DFT results

[vdW-DF2] Cl2 adsorbed on the clean Ni(111) surface, coverage 1.20 per nm², reacted: split into 2 × Cl (on Ni), 1 Cl-Cl bond opened: shortest interfacial Cl-Ni bond, adsorbate Cl to substrate Ni = 2.38 Å